First-principles data

Hf0.5Zr0.5O2 (polar orthorhombic, No. 29) doped with Gd on 12.5% of cation sites and F on 6.25% of anion sites, σ = 0, single SQS configuration, Hf14Zr14Gd4O60F4 by r2SCAN+rVV10 → mean Bader charge of Gd 2.22 e, mean Bader charge of Hf 2.73 e, mean Bader charge of Zr 2.69 e, mean Bader charge of O -1.36 e, mean Bader charge of F -0.82 e